Mn<sub>2</sub>RbCsH<sub>6</sub> (space group Fm-3m, no. 225) | r2SCAN+rVV10 | largest atomic moment: 3.91 μB | magnetisation: 0.00 T | lead of parallel spins over the best other order: -82 meV per magnetic atom
CoMn2O4 (space group Cm) | r2SCAN+rVV10 | magnetic moment: 0.43 μB/atom [measured: CoMn2O4 (spinel): saturation moment per atom 0.014 μB (4 K)]
GaCd<sub>2</sub>CuTe<sub>4</sub> (space group I-42m, no. 121) | DFT-HSE06 | calculated least direct gap: 1.34 eV
Fe<sub>3</sub>KO<sub>6</sub> (space group P6<sub>3</sub>22, no. 182) | r2SCAN+U | formation energy: -1.47 eV/atom
elpasolite BiNaCs<sub>2</sub>Br<sub>6</sub> | DD-RSH-CAM with spin-orbit coupling | calculated excess of the least direct gap over the band gap by DD-RSH-CAM: 0.31 eV
PtTi<sub>3</sub>B<sub>4</sub> (space group Pmmm, no. 47) | DFT-PBE | bulk modulus: 233 GPa
CuCl (space group Cmme) | DFT-HSE06 | calculated band gap: 3.64 eV [measured: CuCl (F-43m): band gap 3.4 eV (direct)]
AgRa<sub>2</sub>O<sub>4</sub> (space group I4/mmm, no. 139) | PBEsol with the coupling to phonons | Sommerfeld coefficient γ: 4.60 mJ/(mol K²)
ilmenite-type MgGeO3 (space group R-3) | DFT-r2SCAN | electronic permittivity by r2SCAN: 3.38
MnNaB<sub>2</sub>O<sub>5</sub> (space group C2/c, no. 15), element: Na | r2SCAN+U | mean binding energy of the Na: 3.90 eV per atom | mean voltage for removing all the Na: 3.90 V | swelling with the Na, against the emptied crystal: 15.7 % | energy above rivals with all the Na removed: 83 meV per atom | mean voltage of taking out all its Na: 3.90 V
LiIrS<sub>2</sub>O<sub>8</sub> (space group C2/m, no. 12) | DFT-r2SCAN | volume: 11.1 Å³/atom
ZrSr<sub>2</sub>Cl<sub>8</sub> (space group P2<sub>1</sub>/c, no. 14) | r2SCAN+rVV10 | volume: 28.7 Å³/atom